crystal	symmetry	system	method	result
PdPtSi	P4/nmm, No. 129	-	r2SCAN+rVV10	DOS near E_F (about ±0.4 eV) 0.207 states/eV per atom
Fe2Ga	P-3m1	-	DFT (r2SCAN)	DOS near E_F (about ±0.4 eV) 0.338 states/eV per atom; spin polarization near E_F -0.67 %; largest atomic spin magnetic moment 2.632 Bohr magnetons; orbital magnetic moment μ_L of the most magnetic species 0.045 Bohr magnetons
FeCo4ZnGa2	P4/mmm, No. 123	-	DFT (PBEsol)	DOS near E_F (about ±0.4 eV) 0.651 states/eV per atom; spin polarization near E_F -7.15 %; largest atomic spin magnetic moment 2.694 Bohr magnetons; spin-orbit-induced magnetic anisotropy energy (positive for an easy axis) 0.009 meV atom⁻¹; MAE per unit volume (positive for easy-axis anisotropy) 0.130 MJ/m³; orbital magnetic moment μ_L of the most magnetic species 0.051 Bohr magnetons
Ir2Co3Ni3	Pmm2, No. 25	m/n superlattice, m = 1, n = 1	TM	DOS near E_F (about ±0.4 eV) 1.103 states/eV per atom; spin polarization near E_F -43.61 %; largest atomic spin magnetic moment 1.841 Bohr magnetons
1T-LiTiS2	P-3m1	-	HISS	DOS near E_F (about ±0.4 eV) 0.375 states/eV per atom
CrB-type YGe	-	-	HISS	DOS near E_F (about ±0.4 eV) 0.388 states/eV per atom
AgHfZrPd	P4mm	-	DFT (LDA)	DOS near E_F (about ±0.4 eV) 0.540 states/eV per atom
CoNiIr4Si4	P-3m1, No. 164	m/n superlattice, m = 1, n = 1	DFT (PBEsol)	DOS near E_F (about ±0.4 eV) 0.360 states/eV per atom; VRH shear modulus G 102.6 GPa; Young's modulus (Voigt–Reuss–Hill average) 269.3 GPa; C11 367.4 GPa; C12 188.5 GPa; C13 154.4 GPa
TiWSi2O8	Pmm2	2 + 2 superlattice	MS1	DOS near E_F (about ±0.4 eV) 0.245 states/eV per atom; spin polarization near E_F 34.23 %; largest atomic spin magnetic moment 0.619 Bohr magnetons
Sc4Cu2ZnAl	R-3m	-	DFT (r2SCAN)	DOS near E_F (about ±0.4 eV) 0.736 states/eV per atom
Nb6GaPt	Pm-3	-	PBEsol+SOC	DOS near E_F (about ±0.4 eV) 1.159 states/eV per atom
FeCoGaGe	P4/mmm, No. 123	m/n superlattice, m = 2, n = 2	DFT (r2SCAN)	DOS near E_F (about ±0.4 eV) 0.681 states/eV per atom; spin polarization near E_F -35.86 %; largest atomic spin magnetic moment 1.825 Bohr magnetons